Calculated properties

| Compound | Case | Theory | Remark | Result |
|---|---|---|---|---|
| a-InGaZnO4 | O atom (bonded to 2 Ga and 1 Zn; 3.42 Å from the defect) at an O vacancy holding one H (charge +1; as H on metal; the missing O was bonded to 1 Ga and 2 Zn; nearest metals Zn at 1.9 Å, Zn at 2.1 Å, Ga at 2.1 Å, Zn at 2.8 Å and In at 3.3 Å) | r2SCAN meta-GGA | not checked against measurements; a learned potential made the glass; includes a lasting rearrangement of the glass; without the cell's charged background, about 0.2 eV higher per unit of positive charge; with the core hole its sign may differ | initial-state O 1s binding-energy shift (relative to its element's mean in the defect-free film) 0.30 eV; initial-state O 1s binding-energy shift (relative to the same atom without the defect) 0.20 eV |
| methylated amorphous SiO2 with 2.8 × 10¹⁴ Si-CH3/cm² and 1.4 × 10¹⁴ OH/cm² (SiOCH model) | reaction O-H* + TaCl5 → O-TaCl4* + HCl at a full inhibitor layer of (dimethylamino)trimethylsilane (bound by SiMe3(NMe2) + H* → SiC3H9* + C2H7N; 0.7 per nm²), 1.45 nm² cell | rev-vdW-DF2//r²SCAN+rVV10 | not checked against measurements; one patch of a glass that a learned potential made; the slab may have a lower form | transition-state energy (relative to the separated reactants) 1.51 eV; activation barrier (from the adsorbed state) 1.96 eV; shift of the transition-state energy by the inhibitor (inhibited less uninhibited surface, each at its best site) 1.75 eV; reaction energy (from the separated reactants to the adsorbed products) -0.08 eV; reaction energy (from the separated reactants to the separated products) 0.17 eV |